DFT results

| crystal | case | method | remark | log10 of the reactive sticking probability at 300 °C, assuming no blocking by the layer |
|---|---|---|---|---|
| the reaction Ru(Me-amd)2(CO)2* → Ru(CH3NC(CH3)NCH2)(Me-amd)(CO)2* + H* on Ru(10-15) precovered with 5.9 CO per nm² | 1.69 nm² cell, Me-amd: N,N'-dimethylacetamidinate | harmonic transition-state theory on optB88-vdW//rev-vdW-DF2 | the same calculation in rev-vdW-DF2 missed its lab check on clean surfaces' barriers; any barrier to entering the layer is left out; may be too fast, as any rise to the separated fragments isn't counted | 0.0 |